First-principles data

crystal; case; functional; remark; strain energy with respect to the stress-free structure [meV per formula unit]; average in-plane normal stress (positive in tension) [GPa]
TiO2 in its anatase form; (001) layer biaxially strained by +0.5%, I41/amd space group; r2SCAN+rVV10; not checked against measurements; 1.7; 1.6